First-principles data

When one P atom captured by the Al monovacancy in cubic PtAl2 (platinum dialuminide) (Fm-3m) (phosphorus with 4 Pt and 6 Al in its coordination shell) is calculated with r2SCAN (remark: rough, from a coarse k-mesh), the relaxation volume ΔV_rel is -2.5 Å^3.
We ran HSE06 on a H–N defect pair (H(i)–N(O)) in theta-alumina (charge +1, spin 1/2, on the O site with 3 Al at a mean 1.79 Å, about C1 symmetry, nucleus: O with 3 Al at 1.75 to 1.87 Å, 2.9 Å from the atom with the most spin) (remark: this charge is never the stable one) and found that its ¹⁷O hyperfine coupling (A_xx + A_yy + A_zz)/3 is -3.75 MHz, its ¹⁷O anisotropic HFCC A_aniso (A∥ = A_iso + 2A_aniso) is -3.75 MHz, its e²qQ/h for ¹⁷O is 3.69 MHz, its asymmetry parameter η is 0.33, its Voronoi spin population of the atom is 0.021 electrons and its N_s↑ − N_s↓ in the atom's PAW sphere is 0.001 electrons.
When Mg and Hf co-doped wurtzite AlN (16.7% and 16.7% of cation sites, respectively) ((0001)-oriented film at +1% biaxial strain, single Al32Mg8Hf8N48 special quasirandom structure, lowest unconstrained polarization-switching path found for 48 formula units) is calculated with LDA (remark: not checked against measurements), the activation barrier for ferroelectric switching is 58.0 meV per formula unit.
When HCl/InP(110) (8.2 molecules nm⁻² adsorbed on the clean surface) (1.47 nm^2 surface supercell) is calculated with r2SCAN+rVV10 (remark: a rebuilt layer, which a real surface needn't reach; this method missed its lab check on level shifts), the valence band edge of the top half of the slab, referenced to the vacuum level is -5.94 eV and the LUMO level of the upper half of the slab relative to vacuum is -4.03 eV.